First-principles data

According to LDA, polar Pca2₁ Hf<sub>0.5</sub>Zr<sub>0.5</sub>O<sub>2</sub> containing Be on 3.12% of cation sites together with compensating O-site vacancies on 1.56% of O sites (stress-free, one Zr<sub>16</sub>Hf<sub>15</sub>BeO<sub>63</sub> SQS, monodomain, 1 = long axis, 3 = polarization direction with fluorite as the nonpolar reference) (remark: not checked against measurements) has an elastic constant C<sub>44</sub> of 85 GPa, an elastic constant C<sub>55</sub> of 83 GPa and an elastic constant C<sub>66</sub> of 119 GPa.

According to LDA, polar orthorhombic (Pca21) Hf0.5Zr0.5O2 with Ba on 3.12% of the cation sites and compensating vacancies on 1.56% of the O sites ((111) film at +3% biaxial strain, one quasi-random Zr16Hf15BaO63 cell, single domain, axis 1 the long one and 3 along the polarization as counted from fluorite) (remark: not checked against measurements) has an elastic constant C<sub>44</sub> of 75 GPa, an elastic constant C<sub>55</sub> of 57 GPa and an elastic constant C<sub>66</sub> of 92 GPa.

According to r2SCAN, polar Pca2₁ ZrO<sub>2</sub> containing Gd on 6.25% of cation sites together with compensating O-site vacancies on 1.56% of O sites (coherently strained (111) film, +2% biaxial, disorder represented by one Zr<sub>30</sub>Gd<sub>2</sub>O<sub>63</sub> quasirandom cell, single ferroelectric domain, 1-axis long, 3-axis parallel to the fluorite-referenced polarization) (remark: not checked against measurements) has an elastic constant C<sub>44</sub> of 65 GPa, an elastic constant C<sub>55</sub> of 43 GPa and an elastic constant C<sub>66</sub> of 82 GPa.

At the PBEsol level, polar Pca2₁ Hf<sub>0.5</sub>Zr<sub>0.5</sub>O<sub>2</sub> containing La on 6.25% of cation sites together with compensating O-site vacancies on 1.56% of O sites (coherently strained (001) film, +1% biaxial, disorder represented by one Hf<sub>15</sub>Zr<sub>15</sub>La<sub>2</sub>O<sub>63</sub> quasirandom cell, single ferroelectric domain, 1-axis long, 3-axis parallel to the fluorite-referenced polarization) (remark: not checked against measurements) shows an elastic constant C<sub>44</sub> of 79 GPa, an elastic constant C<sub>55</sub> of 68 GPa and an elastic constant C<sub>66</sub> of 98 GPa.

According to LDA, polar Pca2₁ ZrO<sub>2</sub> containing Ca on 3.12% of cation sites together with compensating O-site vacancies on 1.56% of O sites (coherently strained (001) film, +3% biaxial, disorder represented by one Zr<sub>31</sub>CaO<sub>63</sub> quasirandom cell, single ferroelectric domain, 1-axis long, 3-axis parallel to the fluorite-referenced polarization) (remark: not checked against measurements) has an elastic constant C<sub>44</sub> of 75 GPa, an elastic constant C<sub>55</sub> of 60 GPa and an elastic constant C<sub>66</sub> of 88 GPa.

According to r2SCAN+rVV10, polar orthorhombic Hf<sub>0.5</sub>Zr<sub>0.5</sub>O<sub>2</sub> (space group Pca2_1) with 12.5% of the cations replaced by Y and 12.5% by Nb (stress-free, one Hf<sub>12</sub>Zr<sub>12</sub>Y<sub>4</sub>Nb<sub>4</sub>O<sub>64</sub> SQS, monodomain, 1 = long axis, 3 = polarization direction with fluorite as the nonpolar reference) (remark: not checked against measurements) has an elastic constant C<sub>44</sub> of 86 GPa, an elastic constant C<sub>55</sub> of 83 GPa and an elastic constant C<sub>66</sub> of 122 GPa.

According to r2SCAN, polar Pca2₁ HfO<sub>2</sub> containing Ca on 9.38% of cation sites together with compensating O-site vacancies on 4.69% of O sites (stress-free, one Hf<sub>29</sub>Ca<sub>3</sub>O<sub>61</sub> SQS, monodomain, 1 = long axis, 3 = polarization direction with fluorite as the nonpolar reference) (remark: not checked against measurements; the polar phase is strongly distorted; a more distorted form of the stress-free polar phase is lower) has an elastic constant C<sub>44</sub> of 67 GPa, an elastic constant C<sub>55</sub> of 57 GPa and an elastic constant C<sub>66</sub> of 80 GPa.

At the r2SCAN level, polar orthorhombic (Pca21) HfO2 with Y on 6.25% of the cation sites, Sc on 6.25% of the cation sites and compensating vacancies on 3.12% of the O sites (stress-free, one quasi-random Hf28Y2Sc2O62 cell, single domain, axis 1 the long one and 3 along the polarization as counted from fluorite) (remark: not checked against measurements) shows an elastic constant C<sub>44</sub> of 82 GPa, an elastic constant C<sub>55</sub> of 74 GPa and an elastic constant C<sub>66</sub> of 109 GPa.

At the PBEsol level, polar Pca2₁ ZrO<sub>2</sub> containing La on 6.25% of cation sites together with compensating O-site vacancies on 1.56% of O sites (stress-free, one Zr<sub>30</sub>La<sub>2</sub>O<sub>63</sub> SQS, monodomain, 1 = long axis, 3 = polarization direction with fluorite as the nonpolar reference) (remark: not checked against measurements) shows an elastic constant C<sub>44</sub> of 77 GPa, an elastic constant C<sub>55</sub> of 72 GPa and an elastic constant C<sub>66</sub> of 102 GPa.

At the r2SCAN+rVV10 level, polar orthorhombic (Pca21) ZrO2 with Ce on 12.5% of the cation sites ((111) film at +2% biaxial strain, one quasi-random Zr28Ce4O64 cell, single domain, axis 1 the long one and 3 along the polarization as counted from fluorite) (remark: not checked against measurements) shows an elastic constant C<sub>44</sub> of 74 GPa, an elastic constant C<sub>55</sub> of 58 GPa and an elastic constant C<sub>66</sub> of 90 GPa.

At the PBEsol level, polar orthorhombic (space group No. 29) Hf<sub>0.5</sub>Zr<sub>0.5</sub>O<sub>2</sub> co-substituted with La (6.25% of cation sites) and Si (3.12% of cation sites) plus compensating O-site vacancies (1.56% of O sites) (stress-free, one Zr<sub>15</sub>Hf<sub>14</sub>La<sub>2</sub>SiO<sub>63</sub> SQS, monodomain, 1 = long axis, 3 = polarization direction with fluorite as the nonpolar reference) (remark: not checked against measurements) shows an elastic constant C<sub>44</sub> of 73 GPa, an elastic constant C<sub>55</sub> of 64 GPa and an elastic constant C<sub>66</sub> of 99 GPa.

According to PBEsol, the noncentrosymmetric orthorhombic Pca2₁ polymorph of HfO<sub>2</sub> (stress-free, single domain, axis 1 the long one and 3 along the polarization as counted from fluorite) (remark: not checked against measurements) has an elastic constant C<sub>44</sub> of 92 GPa, an elastic constant C<sub>55</sub> of 93 GPa and an elastic constant C<sub>66</sub> of 135 GPa.

At the r2SCAN level, polar Pca2₁ HfO<sub>2</sub> containing La on 6.25% of cation sites together with compensating O-site vacancies on 1.56% of O sites (stress-free, one Hf<sub>30</sub>La<sub>2</sub>O<sub>63</sub> SQS, monodomain, 1 = long axis, 3 = polarization direction with fluorite as the nonpolar reference) (remark: not checked against measurements) shows an elastic constant C<sub>44</sub> of 90 GPa, an elastic constant C<sub>55</sub> of 78 GPa and an elastic constant C<sub>66</sub> of 115 GPa.

According to r2SCAN, ferroelectric orthorhombic (Pca2_1) Hf<sub>0.5</sub>Zr<sub>0.5</sub>O<sub>2</sub> with 1.56% uncompensated oxygen vacancies (per O site) (coherently strained (111) film, 0% biaxial, disorder represented by one Hf<sub>16</sub>Zr<sub>16</sub>O<sub>63</sub> quasirandom cell, single ferroelectric domain, 1-axis long, 3-axis parallel to the fluorite-referenced polarization) (remark: not checked against measurements) has an elastic constant C<sub>44</sub> of 91 GPa, an elastic constant C<sub>55</sub> of 88 GPa and an elastic constant C<sub>66</sub> of 129 GPa.

At the r2SCAN level, polar orthorhombic (Pca21) HfO2 with Ti on 3.12% of the cation sites (stress-free, one quasi-random Hf31TiO64 cell, single domain, axis 1 the long one and 3 along the polarization as counted from fluorite) (remark: not checked against measurements) shows an elastic constant C<sub>44</sub> of 95 GPa, an elastic constant C<sub>55</sub> of 88 GPa and an elastic constant C<sub>66</sub> of 134 GPa.

At the r2SCAN+rVV10 level, polar orthorhombic (Pca21) Hf0.5Zr0.5O2 with W on 12.5% of the cation sites and compensating vacancies on 6.25% of the cation sites (stress-free, one quasi-random Zr14Hf12W4O64 cell, single domain, axis 1 the long one and 3 along the polarization as counted from fluorite) (remark: not checked against measurements; the polar phase is strongly distorted) shows an elastic constant C<sub>44</sub> of 61 GPa, an elastic constant C<sub>55</sub> of 41 GPa and an elastic constant C<sub>66</sub> of 83 GPa.